Task: estimate the r2SCAN+rVV10 result for Ge2SiH (P-1, triclinic).
Answer: calculated minimum direct band gap 0.79 eV

Q: What does r²SCAN give for Pd2ZnAl (Fm-3m, cubic)?
A: The mass density is 9.02 g/cc, the energy relative to competing phases is 12 meV atom⁻¹, the E_coh per atom is 4.06 eV atom⁻¹ and the electronic DOS g(E_F) is 0.34 per eV per atom.

Q: What does r2SCAN, from the optical spectrum give for RhIrO4 (Pmn21, orthorhombic)?
A: The ħω_p (Drude) is 3.11 eV.

Q: What does r²SCAN give for CsNb3Sn5 (P6/mmm, hexagonal)?
A: The calculated energy band gap is 0.0 eV.

Task: estimate the r²SCAN result for Be2SiSe4 (I-4).
Answer: electronic dielectric constant 6.17, lowest optical phonon frequency at Γ 117 cm⁻¹, wavenumber of the highest vibrational mode at the Brillouin zone center with TO–LO splitting 558 cm⁻¹ and 1/ε_∞ − 1/ε_0 0.0431

Q: What does r2SCAN+rVV10 give for RuGaAl (I4mm, tetragonal)?
A: The magnetic moment is 0.0 Bohr magnetons per atom.

Task: estimate the r²SCAN result for Nd2UO6 (Immm).
Answer: average volume per atom 14 Å^3/atom

Task: estimate the r2SCAN, for the best-conducting or the mean polarisation result for LiTi5N6 (C2/m, monoclinic) (remark: above a zero of ε1 at 2.06 eV that is too damped to count).
Answer: lowest plasmon energy for the most conductive or the average polarisation 12.45 eV